Within PBEsol on r²SCAN+rVV10 geometries, a free-standing (001) slab of monoclinic (P21/c) ZrO₂ with 6 cation layers (H₂O uptake: 2 per 27 Å² per face) (remark: the same calculation in r2SCAN+rVV10 missed its lab check) is found to have a surface energy (mean of both faces, relative to the crystal and free H2O at 0 K) of -0.14 J/m² and an average adsorption energy E_ads per H₂O molecule, referenced to the clean slab (negative if favourable) of -1.411 eV.